DFT results

## a-InGaZnO4 cooled at a rate of 3 × 10¹² K/s, O atom (neighbours Ga at 1.87 Å (which has 5 O), Zn at 1.95 Å (4 O), In at 2.18 Å (6 O); 3.51 Å from the defect) at an O vacancy holding one H (charge -1; as H on metal; the missing O was bonded to 1 In, 1 Ga and 1 Zn; nearest metals In at 1.7 Å, Ga at 1.8 Å, Zn at 2.1 Å, Zn at 2.8 Å and Ga at 3.1 Å)
LAK ΔSCF on r2SCAN geometries results
remark: not checked against measurements; a learned potential made the glass; metals trap two of the electrons, and in HSE06 such forms are almost never as stable as charge +1; without the cell's charged background, about 0.2 eV higher per unit of positive charge
O 1s core-level shift (CLS) from the mean O binding energy in the pristine film: -0.37 eV